Relaxed structures from a DFT study of P substituting for Ni at the coincidence interface of Si-terminated NiSi2(111) with Si-terminated 3C-SiC(111)

They can include metastable forms and reference structures, such as a clean host or a free molecule. Learned potentials proposed many of the starting structures, and made any amorphous part.

A periodic cell (C52Ni35PSi124), relaxed in r2SCAN with the first 53 atoms held:
212
Lattice="11.424 0 0 -5.712 9.8935 0 0 0 22.908" pbc="T T T"
Ni 3.898 2.085 0.01
Ni 7.672 2.325 0.01
Ni 5.577 5.473 0.01
Ni 0.246 2.235 0.47
Ni -3.891 8.561 0.47
Ni 3.656 8.981 0.47
Ni -1.801 5.4 0.63
Ni 1.938 5.625 0.63
Ni -0.126 8.751 0.63
Si 2.005 0.93 0.915
Si 9.618 1.262 0.915
Si 5.524 7.69 0.915
Si 5.745 1.11 0.989
Si 3.809 4.361 0.989
Si 7.593 4.412 0.989
Si 0.129 4.414 1.189
Si -1.945 7.572 1.189
Si 1.827 7.79 1.189
Si -5.708 9.89 19.834
Si 3.042 0.821 20.099
Si 6.178 1.5 20.095
Si 9.194 2.215 20.099
Si 0.776 2.957 20.073
Si 3.931 3.791 20.095
Si 7.038 4.592 20.095
Si -1.379 5.365 20.126
Si 1.758 6.009 20.126
Si 4.911 6.846 20.099
Si -3.531 7.741 20.073
Si -0.368 8.403 20.126
Si 2.766 9.079 20.073
C 9.785 0.465 20.57
C 1.231 1.185 20.57
C 6.131 8.233 20.57
C 4.431 2.074 20.747
C 7.415 2.792 20.747
C -1.005 3.548 20.674
C 2.133 4.172 20.678
C 5.301 5.017 20.747
C -3.157 5.958 20.678
C 0.004 6.592 20.711
C 3.144 7.24 20.674
C -2.128 8.987 20.674
C 1.035 9.646 20.678
Si -5.708 9.89 22.236
Si 5.716 3.294 22.285
Si -1.512 3.404 22.504
Si 1.989 3.573 22.499
Si -3.604 6.383 22.499
Si 3.522 6.873 22.504
Si -1.999 9.499 22.504
Si 1.626 9.821 22.499
Si 0.004 6.592 22.613
Si 3.809 2.132 2.439
Si 7.61 2.184 2.421
Si 5.669 5.449 2.41
Si 0.022 2.142 2.684
Si -3.849 8.692 2.68
Si 3.762 8.768 2.681
Si -1.886 5.428 2.807
Si 1.898 5.497 2.814
Si -0.045 8.725 2.819
Ni 5.715 1.09 3.344
Ni 9.453 1.103 3.344
Ni 3.825 4.317 3.341
Ni 7.54 4.345 3.309
Ni 5.642 7.561 3.333
Ni 1.961 1.013 3.36
Ni 0.024 4.332 3.522
Ni -1.95 7.625 3.531
Ni 1.888 7.681 3.568
Si 1.928 3.201 4.132
Si 5.698 3.243 4.098
Si 9.489 3.258 4.116
Si 5.672 9.812 4.06
Si 3.778 6.535 4.206
Si 7.556 6.518 4.151
Si -1.898 9.824 4.198
Si 1.877 9.876 4.216
Si -0.021 6.541 4.271
Si 7.586 4.298 5.64
Si 1.884 0.966 5.707
Si 5.669 1.023 5.685
Si 9.453 0.983 5.708
Si 3.792 4.327 5.676
Si 5.67 7.572 5.696
Si -0.006 4.289 5.793
Si -1.946 7.59 5.816
Si 1.884 7.653 5.859
Ni 5.647 9.753 6.337
Ni 1.916 3.184 6.421
Ni 5.679 3.215 6.389
Ni 9.498 3.201 6.382
Ni 7.608 6.459 6.444
Ni 3.762 6.531 6.548
Ni -1.923 9.76 6.528
Ni -0.027 6.504 6.565
Ni 1.797 9.822 6.579
Si 3.808 2.088 7.125
Si -0.003 2.011 7.189
Si 7.593 2.154 7.156
Si 1.884 5.357 7.24
Si 5.682 5.399 7.151
Si -3.934 8.686 7.305
Si -1.921 5.367 7.421
Si -0.049 8.675 7.429
Si 3.778 8.784 7.458
Si 1.967 3.131 8.746
Si -1.817 3.151 8.675
Si 5.67 3.238 8.729
Si 7.574 6.441 8.76
Si -0.025 6.468 8.875
Si 3.679 6.599 8.901
Si -1.991 9.701 8.862
Si 1.756 9.883 8.943
Ni 3.866 2.045 9.333
Ni 7.617 2.291 9.376
Ni 5.629 5.41 9.364
Ni 0.075 2.026 9.46
Ni 1.887 5.324 9.502
Ni -3.967 8.568 9.625
Ni -0.208 8.589 9.887
Ni 3.501 8.842 9.932
Si 3.829 4.194 10.224
Si 2.135 0.949 10.287
Si 5.73 1.116 10.262
Si 7.521 4.371 10.298
Si 9.397 1.342 10.362
Si -2.136 7.434 10.381
Si 5.428 7.425 10.355
Si 5.632 9.812 10.352
Si 0.335 3.999 10.456
Si 1.741 7.454 10.472
P -1.672 5.163 10.61
Si -0.418 8.405 12.424
Si 2.725 9.084 12.511
Si 2.993 0.84 12.567
Si 6.126 1.497 12.566
Si 9.241 2.209 12.625
Si 0.831 3.166 12.643
Si 3.951 3.884 12.574
Si 7.074 4.56 12.621
Si 1.774 6.205 12.568
Si 4.939 6.905 12.621
Si -3.416 7.65 12.595
Si 0.018 0.029 12.673
Si -1.357 5.333 12.769
C 4.364 2.078 13.15
C -2.158 8.968 13.149
C 0.928 9.617 13.126
C 1.278 1.37 13.225
C 7.471 2.755 13.18
C 2.198 4.404 13.19
C 5.319 5.101 13.185
C -0.012 6.63 13.178
C 3.165 7.358 13.219
C 6.252 8.158 13.237
C 9.681 0.467 13.262
C -0.93 3.551 13.268
C -3.089 5.869 13.281
Si 0.907 9.63 15.049
Si 9.668 0.489 15.12
Si 1.309 1.325 15.102
Si 4.387 2.058 15.067
Si 7.473 2.778 15.094
Si -0.9 3.556 15.134
Si 2.199 4.361 15.093
Si 5.295 5.094 15.097
Si -3.078 5.864 15.147
Si 0.008 6.628 15.085
Si 3.117 7.358 15.092
Si 6.206 8.14 15.11
Si -2.163 8.927 15.052
C 4.862 0.279 15.668
C 7.911 1.002 15.7
C -0.46 1.793 15.693
C 2.635 2.582 15.693
C 5.718 3.308 15.69
C 8.774 4.069 15.722
C 0.428 4.845 15.7
C 3.535 5.593 15.71
C 6.605 6.363 15.73
C -1.741 7.145 15.698
C 1.345 7.864 15.688
C 4.426 8.609 15.683
C -3.909 9.435 15.659
Si 4.421 8.6 17.548
Si -3.918 9.427 17.535
Si 4.849 0.272 17.58
Si 7.911 0.992 17.591
Si -0.465 1.783 17.554
Si 2.624 2.565 17.588
Si 5.717 3.303 17.595
Si 8.78 4.059 17.61
Si 0.421 4.832 17.601
Si 3.53 5.584 17.604
Si 6.615 6.363 17.609
Si -1.738 7.141 17.599
Si 1.342 7.854 17.593
C 0.015 0.004 18.016
C 3.095 0.807 18.183
C 6.156 1.523 18.202
C 9.197 2.271 18.196
C 0.834 3.045 18.178
C 3.959 3.816 18.205
C 7.036 4.571 18.21
C -1.338 5.353 18.218
C 1.762 6.068 18.218
C 4.867 6.833 18.202
C -3.489 7.67 18.178
C -0.403 8.393 18.214
C 2.679 9.096 18.177

A periodic cell (C52Ni35PSi124), relaxed in r2SCAN with the first 53 atoms held:
212
Lattice="11.424 0 0 -5.712 9.8935 0 0 0 22.908" pbc="T T T"
Ni 3.898 2.085 0.01
Ni 7.672 2.325 0.01
Ni 5.577 5.473 0.01
Ni 0.246 2.235 0.47
Ni -3.891 8.561 0.47
Ni 3.656 8.981 0.47
Ni -1.801 5.4 0.63
Ni 1.938 5.625 0.63
Ni -0.126 8.751 0.63
Si 2.005 0.93 0.915
Si 9.618 1.262 0.915
Si 5.524 7.69 0.915
Si 5.745 1.11 0.989
Si 3.809 4.361 0.989
Si 7.593 4.412 0.989
Si 0.129 4.414 1.189
Si -1.945 7.572 1.189
Si 1.827 7.79 1.189
Si -5.708 9.89 19.834
Si 3.042 0.821 20.099
Si 6.178 1.5 20.095
Si 9.194 2.215 20.099
Si 0.776 2.957 20.073
Si 3.931 3.791 20.095
Si 7.038 4.592 20.095
Si -1.379 5.365 20.126
Si 1.758 6.009 20.126
Si 4.911 6.846 20.099
Si -3.531 7.741 20.073
Si -0.368 8.403 20.126
Si 2.766 9.079 20.073
C 9.785 0.465 20.57
C 1.231 1.185 20.57
C 6.131 8.233 20.57
C 4.431 2.074 20.747
C 7.415 2.792 20.747
C -1.005 3.548 20.674
C 2.133 4.172 20.678
C 5.301 5.017 20.747
C -3.157 5.958 20.678
C 0.004 6.592 20.711
C 3.144 7.24 20.674
C -2.128 8.987 20.674
C 1.035 9.646 20.678
Si -5.708 9.89 22.236
Si 5.716 3.294 22.285
Si -1.512 3.404 22.504
Si 1.989 3.573 22.499
Si -3.604 6.383 22.499
Si 3.522 6.873 22.504
Si -1.999 9.499 22.504
Si 1.626 9.821 22.499
Si 0.004 6.592 22.613
Si 3.849 2.189 2.424
Si 7.657 2.242 2.419
Si 5.702 5.499 2.425
Si 0.061 2.219 2.693
Si -3.803 8.769 2.692
Si 3.805 8.84 2.691
Si -1.843 5.49 2.822
Si 1.925 5.551 2.818
Si -0.006 8.792 2.816
Ni 5.774 1.172 3.31
Ni 3.859 4.367 3.337
Ni 7.597 4.404 3.342
Ni 2.017 1.122 3.367
Ni 9.499 1.189 3.38
Ni 5.689 7.621 3.38
Ni 0.054 4.402 3.566
Ni -1.901 7.687 3.554
Ni 1.92 7.742 3.563
Si 0.025 0.012 4.038
Si 3.878 0.025 4.147
Si 5.738 3.316 4.099
Si 7.637 0.055 4.196
Si -1.883 3.333 4.208
Si 1.965 3.305 4.202
Si 3.807 6.585 4.196
Si 7.612 6.582 4.204
Si 0.028 6.607 4.318
Si 5.757 1.159 5.643
Si 9.53 1.128 5.739
Si 1.954 1.169 5.714
Si 3.853 4.434 5.679
Si 7.664 4.409 5.686
Si 5.713 7.684 5.732
Si -1.864 7.711 5.836
Si 0.049 4.402 5.856
Si 1.93 7.74 5.852
Ni 0.035 0.022 6.293
Ni 3.895 0.04 6.434
Ni 5.756 3.34 6.397
Ni 7.573 0.021 6.537
Ni -1.845 3.333 6.544
Ni 3.792 6.614 6.536
Ni 1.967 3.392 6.555
Ni -3.732 6.57 6.555
Ni 0.024 6.613 6.66
Si 3.873 2.243 7.141
Si -3.812 8.845 7.086
Si 7.642 2.242 7.165
Si 5.716 5.512 7.169
Si 0.083 2.12 7.323
Si 3.889 8.891 7.311
Si -1.834 5.476 7.437
Si 1.924 5.557 7.45
Si 0.013 8.795 7.424
Si 4.008 0.151 8.735
Si 5.788 3.374 8.746
Si 7.527 0.045 8.896
Si -1.755 3.272 8.88
Si 2.014 3.414 8.897
Si 7.694 6.359 8.876
Si 3.764 6.696 8.87
Si 0.009 6.611 9.026
P -3.634 8.939 9.346
Ni 3.947 2.285 9.356
Ni 7.651 2.265 9.371
Ni 5.698 5.536 9.394
Ni 0.212 2.162 9.642
Ni 3.715 8.927 9.608
Ni -1.799 5.387 9.876
Ni 1.956 5.657 9.867
Ni -0.202 8.756 9.911
Si 2.238 1.2 10.324
Si 5.793 1.232 10.293
Si 7.522 4.346 10.303
Si 3.906 4.38 10.296
Si 5.682 9.857 10.334
Si 9.455 1.356 10.35
Si 5.387 7.482 10.447
Si 0.195 4.313 10.451
Si -2.195 7.596 10.455
Si 1.862 7.922 10.479
Si -1.355 5.287 12.448
Si 1.775 6.06 12.44
Si -0.429 8.414 12.438
Si 2.984 0.803 12.595
Si 6.107 1.485 12.607
Si 9.206 2.162 12.598
Si 0.788 3.109 12.573
Si 3.946 3.851 12.595
Si 7.065 4.534 12.604
Si 4.885 6.873 12.65
Si -3.439 7.607 12.595
Si 2.594 8.998 12.6
Si 5.714 9.869 12.672
C -0.013 6.587 13.049
C 9.63 0.397 13.22
C 1.249 1.322 13.216
C 4.348 2.05 13.171
C 7.453 2.732 13.184
C -0.969 3.517 13.177
C 2.173 4.313 13.175
C 5.311 5.075 13.197
C -3.059 5.821 13.191
C 3.1 7.274 13.215
C 6.223 8.118 13.245
C -2.178 8.934 13.172
C 0.868 9.615 13.197
Si -0.007 6.588 15.005
Si 9.64 0.451 15.099
Si 1.287 1.296 15.094
Si 4.369 2.035 15.086
Si 7.461 2.756 15.092
Si -0.925 3.541 15.065
Si 2.176 4.314 15.076
Si 5.29 5.068 15.1
Si -3.061 5.827 15.085
Si 3.079 7.308 15.087
Si 6.191 8.109 15.112
Si -2.178 8.902 15.063
Si 0.869 9.613 15.088
C 4.834 0.26 15.696
C 7.894 0.979 15.703
C -0.486 1.772 15.657
C 2.614 2.549 15.696
C 5.707 3.285 15.695
C 8.768 4.047 15.698
C 0.407 4.817 15.66
C 3.516 5.553 15.703
C 6.615 6.332 15.707
C -1.744 7.113 15.664
C 1.315 7.83 15.674
C 4.4 8.572 15.669
C -3.928 9.41 15.66
Si -0.481 1.772 17.533
Si 4.408 8.581 17.54
Si -3.93 9.412 17.534
Si 4.833 0.258 17.594
Si 7.904 0.977 17.593
Si 2.61 2.548 17.589
Si 5.71 3.288 17.598
Si 8.777 4.048 17.595
Si 0.408 4.817 17.578
Si 3.52 5.563 17.597
Si 6.618 6.345 17.595
Si -1.741 7.12 17.579
Si 1.325 7.83 17.584
C 5.712 9.887 18.009
C 3.081 0.795 18.19
C 6.149 1.511 18.206
C 9.19 2.261 18.19
C 0.821 3.033 18.168
C 3.951 3.801 18.206
C 7.034 4.558 18.206
C -1.344 5.34 18.209
C 1.751 6.05 18.211
C 4.863 6.816 18.192
C -3.491 7.656 18.17
C -0.413 8.378 18.212
C 2.667 9.079 18.173

A periodic cell (C52Ni35PSi124), relaxed in r2SCAN with the first 53 atoms held:
212
Lattice="11.424 0 0 -5.712 9.8935 0 0 0 22.908" pbc="T T T"
Ni 3.898 2.085 0.01
Ni 7.672 2.325 0.01
Ni 5.577 5.473 0.01
Ni 0.246 2.235 0.47
Ni -3.891 8.561 0.47
Ni 3.656 8.981 0.47
Ni -1.801 5.4 0.63
Ni 1.938 5.625 0.63
Ni -0.126 8.751 0.63
Si 2.005 0.93 0.915
Si 9.618 1.262 0.915
Si 5.524 7.69 0.915
Si 5.745 1.11 0.989
Si 3.809 4.361 0.989
Si 7.593 4.412 0.989
Si 0.129 4.414 1.189
Si -1.945 7.572 1.189
Si 1.827 7.79 1.189
Si -5.708 9.89 19.834
Si 3.042 0.821 20.099
Si 6.178 1.5 20.095
Si 9.194 2.215 20.099
Si 0.776 2.957 20.073
Si 3.931 3.791 20.095
Si 7.038 4.592 20.095
Si -1.379 5.365 20.126
Si 1.758 6.009 20.126
Si 4.911 6.846 20.099
Si -3.531 7.741 20.073
Si -0.368 8.403 20.126
Si 2.766 9.079 20.073
C 9.785 0.465 20.57
C 1.231 1.185 20.57
C 6.131 8.233 20.57
C 4.431 2.074 20.747
C 7.415 2.792 20.747
C -1.005 3.548 20.674
C 2.133 4.172 20.678
C 5.301 5.017 20.747
C -3.157 5.958 20.678
C 0.004 6.592 20.711
C 3.144 7.24 20.674
C -2.128 8.987 20.674
C 1.035 9.646 20.678
Si -5.708 9.89 22.236
Si 5.716 3.294 22.285
Si -1.512 3.404 22.504
Si 1.989 3.573 22.499
Si -3.604 6.383 22.499
Si 3.522 6.873 22.504
Si -1.999 9.499 22.504
Si 1.626 9.821 22.499
Si 0.004 6.592 22.613
Si 3.839 2.18 2.428
Si 7.637 2.224 2.432
Si 5.699 5.491 2.426
Si 0.063 2.207 2.694
Si -3.807 8.761 2.695
Si 3.798 8.83 2.691
Si -1.846 5.476 2.829
Si 1.916 5.539 2.82
Si -0.027 8.776 2.824
Ni 5.739 1.14 3.345
Ni 3.852 4.365 3.331
Ni 7.583 4.385 3.342
Ni 2.013 1.107 3.388
Ni 9.495 1.177 3.372
Ni 5.683 7.618 3.372
Ni 0.061 4.383 3.583
Ni -1.916 7.68 3.578
Ni 1.908 7.73 3.556
Si 0.023 0.003 4.054
Si 5.719 3.293 4.104
Si 7.623 0.046 4.186
Si -1.887 3.319 4.2
Si 1.975 3.284 4.234
Si 3.801 6.58 4.187
Si 7.597 6.564 4.197
Si -1.87 9.891 4.24
Si 0.014 6.598 4.325
Si 5.707 1.101 5.696
Si 9.537 1.118 5.724
Si 3.849 4.433 5.67
Si 7.645 4.368 5.682
Si 5.728 7.673 5.719
Si 1.938 1.105 5.756
Si 1.908 7.736 5.841
Si 0.066 4.387 5.874
Si -1.919 7.686 5.873
Ni -5.688 9.887 6.318
Ni 5.718 3.292 6.402
Ni 7.574 0.015 6.516
Ni -1.839 3.317 6.538
Ni 7.656 6.515 6.541
Ni 3.784 6.624 6.518
Ni 2.007 3.365 6.6
Ni -1.892 9.868 6.605
Ni 0.012 6.609 6.663
Si 7.651 2.227 7.143
Si 5.689 5.503 7.143
Si 3.868 2.182 7.227
Si 0.083 2.103 7.331
Si -3.94 8.742 7.35
Si 3.881 8.891 7.3
Si -1.863 5.472 7.422
Si 1.92 5.587 7.425
Si 0.004 8.797 7.428
Si 5.9 3.442 8.669
Si 7.563 0.043 8.84
Si 3.765 6.767 8.848
Si -1.72 3.273 8.871
Si 1.939 3.562 8.893
Si 7.648 6.441 8.891
Si -2.072 9.52 8.884
Si -0.008 6.617 9.014
Ni 7.651 2.272 9.364
Ni 5.635 5.507 9.36
P 4.078 2.209 9.516
Ni 3.748 8.986 9.604
Ni 0.316 2.207 9.66
Ni -3.962 8.524 9.713
Ni -1.795 5.354 9.837
Ni 1.955 5.732 9.9
Ni -0.165 8.772 9.868
Si 2.239 0.935 10.284
Si 5.902 1.115 10.32
Si 9.501 1.395 10.331
Si 3.877 4.414 10.269
Si 7.529 4.394 10.285
Si 5.717 9.881 10.319
Si 5.464 7.494 10.364
Si 0.187 4.351 10.487
Si -2.051 7.516 10.472
Si 1.902 7.979 10.467
Si -1.345 5.303 12.431
Si 1.782 6.057 12.424
Si -0.448 8.397 12.431
Si 3 0.809 12.577
Si 6.121 1.487 12.62
Si 9.22 2.169 12.591
Si 0.791 3.109 12.559
Si 3.943 3.847 12.592
Si 7.068 4.54 12.587
Si 4.916 6.889 12.602
Si -3.415 7.65 12.565
Si 2.598 9.007 12.594
Si 5.71 9.884 12.649
C 0 6.589 13.048
C 9.632 0.406 13.213
C 1.261 1.328 13.199
C 4.36 2.056 13.159
C 7.464 2.74 13.172
C -0.965 3.526 13.174
C 2.178 4.314 13.168
C 5.311 5.082 13.167
C -3.06 5.839 13.161
C 3.121 7.278 13.185
C 6.24 8.13 13.218
C -2.171 8.955 13.174
C 0.867 9.61 13.192
Si 0 6.589 15
Si 9.645 0.456 15.089
Si 1.294 1.299 15.081
Si 4.375 2.039 15.08
Si 7.47 2.763 15.085
Si -0.92 3.546 15.058
Si 2.18 4.317 15.069
Si 5.291 5.074 15.082
Si -3.059 5.839 15.066
Si 3.091 7.311 15.066
Si 6.197 8.115 15.092
Si -2.176 8.909 15.059
Si 0.874 9.613 15.083
C -0.48 1.776 15.649
C 4.84 0.264 15.692
C 7.899 0.984 15.696
C 2.62 2.552 15.689
C 5.713 3.292 15.684
C 8.772 4.056 15.688
C 0.413 4.819 15.656
C 3.522 5.556 15.691
C 6.617 6.338 15.691
C -1.739 7.118 15.655
C 1.324 7.83 15.664
C 4.406 8.576 15.656
C -3.926 9.414 15.653
Si -0.477 1.774 17.527
Si 4.411 8.583 17.531
Si -3.929 9.414 17.529
Si 4.837 0.261 17.591
Si 7.907 0.98 17.588
Si 2.614 2.549 17.585
Si 5.714 3.292 17.592
Si 8.779 4.053 17.589
Si 0.412 4.818 17.575
Si 3.524 5.566 17.591
Si 6.62 6.348 17.586
Si -1.739 7.122 17.574
Si 1.33 7.831 17.579
C 5.714 9.888 18.006
C 3.083 0.796 18.187
C 6.151 1.514 18.202
C 9.193 2.265 18.186
C 0.824 3.034 18.166
C 3.954 3.803 18.202
C 7.037 4.561 18.201
C -1.341 5.343 18.206
C 1.755 6.052 18.208
C 4.866 6.818 18.187
C -3.49 7.657 18.166
C -0.409 8.379 18.207
C 2.67 9.081 18.168
